Computed values

(0001) LiSbTeO₆ surface (P312, no. 149)
functional: r²SCAN+rVV10
ionization potential (semilocal DFT): 8.09 eV
semilocal electron affinity χ = E_vac − E_C: 5.29 eV